DFT-r2SCAN run on IrPt5Ge3 in I-4m2 finished: D_calc = 15.67 g/cm^3, signed distance to the hull of all other phases (positive above) = 10 meV atom⁻¹, E_coh per atom = 5.61 eV per atom, total DOS at the Fermi energy = 0.27 per eV per atom